Calculated properties

* gas-phase reaction AlH2Br → AlBr + H2: ωB97M(2)//PBE0-D3(BJ) (remark: not checked against measurements) reaction enthalpy at 298 K 62.0 kJ/mol
* Si + Pd system (two neutral atoms in free space), lowest-energy spin-unrestricted solution found: scalar-relativistic PBE0 (remark: unlike r2SCAN's) net number of unpaired spins (0.7 Å apart) 0.00
* CH$_2$NH$_2$* → CH$_2$* + NH$_2$* on Al-terminated γ-TiAl(110): RPBE//rev-vdW-DF2 activation barrier from the adsorbed reactant 0.99 eV
* the gas-phase dissociation GeCl(NH2)2⁻ → Ge(NH2)2 + Cl⁻: ωB97M-V//ωB97X-D3(BJ) (remark: not checked against measurements) dissociation energy at 0 K 0.88 eV
* reaction Rh(CH2CHCHCH2)Cp(g) + 1/2 CH3OH(g) → Rh(s) + CH2CHCHCH2(g) + 1/2 HCHO(g) + 5/2 C2H2(g) + 1/2 H2(g): CCSD(T) with measured sublimation enthalpies reaction enthalpy at 298 K 5.01 eV
* metal–ferroelectric–metal stack (P4mm KNbO$_3$ (001) film, TiN (001) electrodes, short-circuited), 17 cation planes thick, ending in KO, rock-salt TiN strained to fit the film, abrupt single-domain model, polarity named as it started, planes counted from the interface that the polarization points away from: r2SCAN+rVV10 (remark: not checked against measurements; the electrode is strained by up to 6.0%; the film lost most of its polarization as it relaxed) out-of-plane polar cation-anion offset in cation plane 13 -0.08 Å, out-of-plane polar cation-anion offset in cation plane 14 -0.15 Å, out-of-plane polar cation-anion offset in cation plane 15 -0.13 Å, out-of-plane polar cation-anion offset in cation plane 16 -0.19 Å, out-of-plane polar cation-anion offset in cation plane 17 -0.38 Å
* wurtzite AlN in P63mc, Zr on Al's site, neutral, 1 unpaired electron, 1e20 defects/cm³, averaged over directions: r2SCAN + T-matrix and Boltzmann transport (remark: this method missed its lab check; leaves out scattering by the defect's spin or reorientation; the change in the bonds probably reaches beyond the atoms calculated; the force constants are rough) lattice thermal conductivity at 200 K 106 W/(m K), lattice thermal conductivity at 400 K 77.1 W/(m K), lattice thermal conductivity at 600 K 60.1 W/(m K)
* vapor-phase elimination of atomic F from TiF$_3$(NH$_3$) to give TiF$_2$(NH$_3$): ωB97M-V//ωB97X-D3(BJ) (remark: not checked against measurements) bond dissociation energy at 0 K 6.11 eV